Simulation summary

DFT-r2SCAN run on VBaO₃ (space group R3̄m) finished: net magnetization = 0.20 μB per atom
SevenNet-l3i5 (machine-learned potential) run on NiInSb (space group F4̄3m), (110) face, 4.4 Å film finished: surface energy σ = 0.59 J/m^2